Computed values

PW91 gives antiperovskite Mn$_{3}$ZnC in Pm-3m (ferromagnetic) a density of states within about 0.4 eV of the Fermi level of 0.774 states/eV per atom, a spin polarisation near the Fermi level of -34.51 % and a largest spin moment on one atom of 2.319 μB. As measured, Mn3ZnC (cubic, Pm-3m) has an ordered moment of 1.6 μB (for Mn, ferromagnetic cubic phase, between 233 K and 380 K).
PBE gives Y$_{8}$CoIn$_{3}$ in P6$_{3}$mc a largest spin moment on one atom of 0.000 μB.
PBEsol gives Ga5AlSb6 in R3 a density of 5.337 g/cm³, a mean distance to the nearest neighbour of 2.646 Å, a lattice constant a of 7.474 Å, a lattice constant c of 21.34 Å and a mean distance from the Sb site to its 4 nearest neighbours of 2.651 Å.
RPBE gives a two-dimensional structure of TiHfPTe$_{2}$ a theoretical band gap of 0.00 eV.
vdW-DF2 gives TiIr$_{3}$O$_{8}$ in P2/m a volume of 11.5 Å³ per atom.
PBE predicts that rocksalt ZnO in Fm-3m (biaxially strained by +1.5% in the (001) plane) has a static dielectric constant of 40.9. In the lab, unstrained ZnO (P63mc) shows a static permittivity of 8.8 (longitudinal-mode transducer).
HSE06@PBE gives Zr$_{2}$GeSiO$_{8}$ in I-4 (biaxially strained by +3% in the (110) plane, cell otherwise fixed) a theoretical smallest direct gap of 5.827 eV.
PBEsol gives Ti$_{4}$PdPt$_{3}$Sn$_{4}$ in P-43m an electron effective mass of 1.31 electron masses.